Simulation summary

We ran WC on CsRb5Au2Br4 (space group C2/m) (remark: doubtful: it includes the strain energy of another functional's geometry) and found that its ΔE_mix vs. Immm Rb₃AuBr₂ and Immm Cs₃AuBr₂ is 1.389 meV/atom.
We ran r2SCAN on monoclinic MgCd₂ZnSe₄ (space group No. 6) (at 0.5 gigapascals) and found that its maximum first-shell Mg–neighbour separation r_max is 2.614 Å and its relative volume change is -0.909 %.
We ran PBEsol on tetragonal Cs₂Li₄BrCl₅ (space group No. 121) and found that its G_H is 10.38 GPa, its isotropic Young's modulus in the Voigt–Reuss–Hill (VRH) scheme is 26.91 GPa, its max. Γ phonon freq. (computed cell) is 396.5 cm^-1, its ΔE_mix vs. P4̄m2 CsLi₂Br₃ and P4̄m2 CsLi₂Cl₃ is 7.318 meV/atom, its Poisson's ratio (Voigt–Reuss–Hill average) is 0.297 and its isotropic aggregate V_P is 3.451 km s⁻¹.
When Ti2Hg (space group I4/mmm) is calculated with HISS, the lowest zone-center optical phonon frequency (negative if imaginary) is 92.85 cm^-1.
We ran PET-OMAD-S+D3(BJ) (machine-learned potential) on trigonal La₅YO₉ (space group No. 156) (remark: doubtful: it relaxed to a cell whose proportions differ from the given one's by over 8%) and found that its average volume per atom is 15.1 Å3/atom.
We ran HSE06 on LaYO2Te (space group I4mm) and found that its calculated energy gap is 2.26 eV.
We ran HSE06 on rhombohedral Pb₂MgSn₂S₅ (space group No. 166) and found that its enthalpy of formation is -0.64 eV atom⁻¹.
We ran PBEsol on Pr2Fe3CuB4 (space group C222) and found that its isotropic aggregate V_P is 5.436 km s⁻¹, its polycrystalline transverse sound velocity is 3.257 km s⁻¹ and its Debye temperature Θ_D from the average sound velocity is 466.2 K.
When tetragonal MgHg₂Zn₂Te₅ (space group No. 119) is calculated with PBEsol, the lowest zone-center optical phonon frequency (negative if imaginary) is 19.46 cm^-1.
When rhombohedral GeSb₂Te₄ (space group No. 160) is calculated with vdW-DF3-opt2, the average volume per atom is 31.6 Å3/atom.
When tetragonal CuAgHgSiTe₄ (space group No. 82) is calculated with PET-OMAD-S (machine-learned potential), the enthalpy of formation is -0.06 eV atom⁻¹.
When Sc2ZrGaC (space group P4/mmm) is calculated with HISS, the density of states within about 0.2 eV of the Fermi energy is 0.298 states/eV per atom, the G_H is 107.4 GPa, the isotropic Young's modulus in the Voigt–Reuss–Hill (VRH) scheme is 251.5 GPa, the elastic stiffness constant C11 is 281.4 GPa, the elastic stiffness constant C12 is 41.28 GPa and the elastic stiffness constant C13 is 43.76 GPa.
When orthorhombic Na₃AlAs₂ (space group No. 72) is calculated with PBEsol, the enthalpy of formation is -0.49 eV atom⁻¹.
When rhombohedral Li₃Ag₃Sb₂O₈ (space group No. 146) is calculated with HSE06 (remark: doubtful: it includes the strain energy of another functional's geometry), the enthalpy of formation is -1.13 eV atom⁻¹.
When ThCr2Si2-type LaNi₂As₂ is calculated with WC, the density of states within about 0.2 eV of the Fermi energy is 0.525 states/eV per atom.
When Ga3BP4 (space group R3m) is calculated with r²SCAN+D4, the m_e* is 0.24 m_e.
We ran HSE06+D3(BJ) on Mg6TeS5 (space group Cm) (remark: without LO-TO splitting) and found that its highest-frequency Γ mode without LO–TO splitting is 416 cm^-1.
When trigonal Mg₂Pd₃Sb (space group No. 164) is calculated with r2SCAN, the average volume per atom is 16.6 Å3/atom.
We ran PET-OMAD-S (machine-learned potential) on tetragonal TaCu₂Al (space group No. 123) and found that its elastic stiffness constant C44 is 111.8 GPa, its Poisson's ratio (Voigt–Reuss–Hill average) is 0.317, its isotropic aggregate V_P is 4.771 km s⁻¹, its polycrystalline transverse sound velocity is 2.468 km s⁻¹ and its Debye temperature Θ_D from the average sound velocity is 344.7 K.
When Ni5Al3 (space group Cmmm) is calculated with WC, the density of states within about 0.2 eV of the Fermi energy is 0.490 states/eV per atom.
We ran r2SCAN on rhombohedral BaHfS₃ (space group No. 167) and found that its m_e* is 0.33 m_e.
We ran r2SCAN on AgAlO2 (space group Pna21) (+1.5% uniaxial strain along [001]) and found that its total (electronic + ionic) dielectric constant is 9.0.
When TaIr2Cu (space group I4/mmm) (-1.6% biaxial strain in the (001) plane) is calculated with r2SCAN, the density of states within about 0.2 eV of the Fermi energy is 0.511 states/eV per atom, the ⟨v_F⟩ is 5.670 10⁵ m/s, the elastic strain energy is 5.460 meV/atom and the average in-plane stress (tensile positive) is -3.855 GPa.
When orthorhombic NbW (space group No. 67) is calculated with HSE06 (remark: doubtful: it includes the strain energy of another functional's geometry), the energy per atom referenced to the Cmmm structure is 6.99 meV/atom.